formula	symmetry	system	theory	volume [Å³/atom]
Pb2SnCdTe4	R-3m, rhombohedral	-	r²SCAN	32
Ru4CoNi3	Imm2, orthorhombic	at a pressure of 5 GPa	PBEsol	12
ZnHg4STe4	Imm2, orthorhombic	-	PET-OMAD-S (machine-learned potential)	31
MnCoPt6	P4mm, tetragonal	-	PBEsol	14